Relaxed structures from a DFT study of the aqueous cleavage of the Si-Si bond of SiH2(NH2)-SiH3 (a cluster model of silicon-rich nitride) by HF; 3 further explicit waters

They can include metastable forms and fragments. Learned potentials proposed many of the starting structures.

The reactants' complex (1 F, 14 H, 1 N, 3 O and 2 Si atoms, singlet), relaxed in B3LYP-D4 in a continuum of water:
21
pbc="F F F"
N -0.295 -0.662 -1.51
Si 0.375 1.033 -1.635
Si 1.448 1.554 0.387
F -1.955 -0.731 0.48
O -2.504 1.768 1.013
O 1.582 -2.317 -0.159
O -0.083 -1.782 1.948
H -0.699 -1.007 -2.389
H -1.052 -0.715 -0.747
H 1.307 1.01 -2.784
H -0.793 1.889 -1.934
H 0.53 1.351 1.533
H 2.647 0.694 0.543
H 1.864 2.978 0.321
H -0.83 -1.353 1.442
H -3.41 1.92 0.707
H -2.323 0.811 0.81
H 2.431 -1.864 -0.043
H 0.442 -1.342 -1.205
H 0.243 -1.096 2.549
H 1.075 -2.136 0.674

The products' complex (1 F, 14 H, 1 N, 3 O and 2 Si atoms, singlet), relaxed in B3LYP-D4 in a continuum of water:
21
pbc="F F F"
N -0.073 -2.159 1.93
Si 0.055 -0.155 1.687
Si -1.191 -0.998 -2.078
F 0.127 1.579 1.512
O 1.98 1.473 -1.321
O -0.234 3.041 -0.747
O 1.056 -0.482 0.401
H -0.483 -2.616 1.109
H -0.661 -2.404 2.733
H -1.416 -0.162 1.503
H 0.622 -0.093 3.055
H -1.405 0.357 -1.519
H -2.173 -1.228 -3.169
H 0.178 -1.11 -2.633
H -0.982 2.678 -1.247
H 2.768 1.942 -1.005
H -0.244 2.554 0.105
H 1.245 2.126 -1.235
H -1.398 -2.021 -1.025
H 1.389 0.272 -0.141
H 0.841 -2.596 2.087

An intermediate (1 F, 14 H, 1 N, 3 O and 2 Si atoms, singlet), relaxed in B3LYP-D4 in a continuum of water:
21
pbc="F F F"
N 0.63 -0.768 2.199
Si 1.18 -1.038 0.249
Si -0.981 -1.761 -0.345
F 1.691 -1.19 -1.456
O -1.346 1.349 1.614
O -0.849 2.286 -0.943
O 0.701 0.955 -2.814
H -0.086 -0.024 2.236
H 0.243 -1.601 2.653
H 2.175 -2.037 0.707
H 1.558 0.394 0.266
H -1.598 -0.835 -1.333
H -1.915 -1.883 0.809
H -0.898 -3.099 -0.996
H -0.292 1.792 -1.594
H -1.356 2.142 2.17
H -1.144 1.679 0.705
H -1.698 2.412 -1.391
H 1.436 1.515 -3.106
H 1.127 0.172 -2.402
H 1.422 -0.46 2.772

An intermediate (1 F, 14 H, 1 N, 3 O and 2 Si atoms, singlet), relaxed in B3LYP-D4 in a continuum of water:
21
pbc="F F F"
N -0.025 1.759 1.824
Si -0.498 0.504 0.372
Si -1.084 2.283 -1.177
F -0.063 -0.858 1.47
O 1.852 -2.616 0.855
O 1.05 -2.384 -1.73
O -0.96 -0.84 -1.054
H 0.75 2.382 1.574
H 0.267 1.247 2.663
H -1.908 0.348 0.88
H 0.922 0.441 -0.131
H -0.309 2.24 -2.464
H -0.866 3.687 -0.679
H -2.521 2.283 -1.616
H -0.213 -1.458 -1.342
H 2.72 -2.225 1.038
H 1.436 -2.563 -0.833
H 0.783 -3.249 -2.077
H -1.719 -1.402 -0.83
H 1.197 -1.94 1.151
H -0.811 2.357 2.102

An intermediate (1 F, 14 H, 1 N, 3 O and 2 Si atoms, singlet), relaxed in B3LYP-D4 in a continuum of water:
21
pbc="F F F"
N -0.448 -3.762 0.915
Si -0.224 -2.067 -0.084
Si 0.03 3.724 0.362
F -0.245 -1.29 1.361
O -1.855 1.309 -0.888
O 2.172 0.86 -0.545
O -0.017 -0.48 -0.992
H -1.315 -3.79 1.466
H -0.483 -4.566 0.276
H 1.079 -2.535 -0.582
H -1.517 -2.29 -0.75
H 1.494 3.274 0.497
H -0.09 4.268 1.782
H 0.344 5.052 -0.323
H 1.899 1.733 -0.19
H -1.352 2.101 -0.494
H -2.535 1.094 -0.228
H 0.846 0.036 -0.85
H 2.677 1.065 -1.348
H -0.783 0.208 -0.953
H 0.322 -3.944 1.569

An intermediate (1 F, 14 H, 1 N, 3 O and 2 Si atoms, singlet), relaxed in B3LYP-D4 in a continuum of water:
21
pbc="F F F"
N -0.769 -1.472 -0.915
Si 1.02 -1.685 -1.023
Si 1.462 0.917 2.054
F 1.564 -0.279 -1.584
O -0.782 2.298 -0.153
O -1.613 0.775 -2.252
O -1.545 -0.541 1.575
H -1.29 -2.318 -1.185
H -1.111 -0.68 -1.54
H 1.551 -1.928 0.322
H 1.288 -2.723 -2.027
H 2.711 0.872 1.184
H 1.855 2.104 2.923
H 1.857 -0.188 3.027
H -1.094 -1.204 0.059
H -0.253 3.076 -0.389
H -0.216 1.797 0.493
H -1.29 1.391 -1.544
H -1.088 0.989 -3.038
H -1.535 -1.208 2.28
H -0.724 0.007 1.731
